With r2SCAN+D3(BJ), we obtain for C4H4TlI3N2 [No. 2] (uniaxially strained by +0.75% along [010]) a maximum distance from N to its first-shell neighbors of 1.333 Å. Calculations on In5N2Sb3 [No. 44] (uniaxially strained by +1.6% along [010]) with DFT (r2SCAN) yield a maximum distance from N to its first-shell neighbors of 2.261 Å and an average lateral strain of -0.594 %. Calculations on C6H11NO5 [No. 1] with HSE06+D3 yield a maximum distance from N to its first-shell neighbors of 1.051 Å. With r2SCAN+D3(BJ), we obtain for C6H12AgN2O8 [No. 2] ((001) in-plane biaxial strain of -2.4%) a maximum distance from N to its first-shell neighbors of 1.344 Å and a strain perpendicular to the (001) plane of 2.898 %. Calculations on Ti5C4N [Immm] (+2.25% biaxial strain in the (010) plane) with DFT (r2SCAN) yield a maximum distance from N to its first-shell neighbors of 2.223 Å and a strain perpendicular to the (010) plane of -0.956 %. Calculations on orthorhombic MgSiN2 (uniaxially strained by +1.6% along [001]) with hybrid DFT (HSE06) yield a maximum distance from N to its first-shell neighbors of 1.754 Å and an average lateral strain of -0.314 %. With r2SCAN+D3(BJ), we obtain for C9H3BCl4F2N2 [No. 2] a maximum distance from N to its first-shell neighbors of 1.570 Å. Calculations on La4N2O3 [No. 12] ((001) in-plane biaxial strain of +0.8%) with hybrid DFT (HSE06) yield a maximum distance from N to its first-shell neighbors of 2.369 Å and a strain perpendicular to the (001) plane of -0.830 %. Calculations on Zr3AlN [No. 63] ((010) in-plane biaxial strain of +1.6%) with DFT (r2SCAN) yield a maximum distance from N to its first-shell neighbors of 2.338 Å and a strain perpendicular to the (010) plane of -1.240 %. With r2SCAN+D3(BJ), we obtain for C5H11NO2 [P21/c] (at 2 GPa) a maximum distance from N to its first-shell neighbors of 1.017 Å and a volume change of -11.79 %. Calculations on Mg2MnN3 [P-1] (-1% uniaxial strain along [001]) with DFT-PBEsol yield a maximum distance from N to its first-shell neighbors of 1.811 Å and an average lateral strain of 0.823 %. Calculations on orthorhombic ZnGeN2 [Pna21] with DFT (r2SCAN) yield a maximum distance from N to its first-shell neighbors of 2.047 Å.